* SrPtGe3 [I4mm]: PET-MAD-S 1.6 (machine-learned potential) V/N 20.7 A^3/atom
* FeRhCoSi [F4̄3m]: HISS net spin moment 1.50 μB per atom
* InBiO₄ [Cmmm]: r2SCAN V/N 13.4 A^3/atom
* Ag₈Al [I4/mmm]: HSE06 calculated energy band gap 0.00 eV
* CdHgZn₂Te₄ [P4̄2m]: PET-OMat-S+D3(BJ) (machine-learned potential) formation enthalpy -0.29 eV/atom
* YSc₂AlN₄ [Cmmm], +3.6% equibiaxial strain in (010): r²SCANh calculated energy band gap 1.29 eV
* FeZnSn₂O₆ [R3]: PBEsol isotropic aggregate VS 2.678 km/s, θD from the mean sound velocity 398.2 K
* VOsSb [F4̄3m]: PET-OMat-S (machine-learned potential) bulk modulus B 142 GPa
* TiTa₇ [P4/mmm]: EAM (force field) frequency of the lowest Γ-point optical mode (negative values denote imaginary frequencies) 76.48 cm⁻¹
* YPdHgGe2 [I-4m2], on the lattice of YPdZnGe2: MACE-MPA-0 (machine-learned potential) frequency of the lowest Γ-point optical mode (negative values denote imaginary frequencies) 48.46 cm⁻¹
* NbNi₂Si₂ [I4/mmm]: PBEsol formation enthalpy -0.66 eV/atom
* Na₄AgCl₅ [R3̄m]: r²SCAN+D3(BJ)-ATM calculated minimum direct energy gap 3.691 eV
* Ti₆Ga₂C [P4/mmm]: r2SCAN V/N 15.1 A^3/atom
* CaFe₂Si₂ [Fmmm]: PBEsol+DMFT largest paramagnetic-state d-shell local moment at long times 1.169 μB, largest unscreened (instantaneous) d-shell local moment 2.022 μB, quasiparticle mass enhancement factor m*/mb 2.584
* ZrPtPdZn [Imm2]: PBEsol bulk modulus B 176 GPa
* TiRu2AgAl2 [Cmmm], on the lattice of TiRu2RhAl2: r2SCAN average distance from each atom to its closest neighbor 2.560 angstrom, average Ag-site bond length (8 nearest neighbors) 2.649 angstrom
* TiGeO₄ [P2/c]: DD-PBE0 calculated minimum direct energy gap 4.316 eV
* LaGaSe2 [P21], +2% biaxial strain in the (001) plane: PBEsol strain-induced change in total energy 7.146 meV/atom, mean in-plane stress (negative in compression) 2.324 GPa
* Sc₂GeSe₄ [R3̄m]: LDA (remark: without LO-TO splitting) highest-frequency Γ mode without LO–TO splitting 288 cm⁻¹
* GeSi₃ [P4̄m2], -1.5% equibiaxial strain in (001): Tersoff (force field) V/N 20.3 A^3/atom
* RbBaSrO₆Cl [R3m]: GW (G0W0@PBE) calculated minimum direct energy gap 3.206 eV
* LaScOs [P4/nmm]: PBEsol formation enthalpy -0.21 eV/atom
* PtAl4 [I4/mmm]: PBEsol formation enthalpy -0.39 eV/atom
* CaLaNi [Cmcm]: optB86b-vdW (remark: doubtful: it includes the strain energy of another functional's geometry) formation enthalpy -0.22 eV/atom